First-principles data

| Formula | Space group | Case | Functional | Remark | Specific surface energy [J m⁻²] |
|---|---|---|---|---|---|
| Rh3In | Pmmn | (100) surface, 6.8 Å film | rMS-RPBEl | doubtful: it includes the strain energy of another functional's geometry | 1.46 |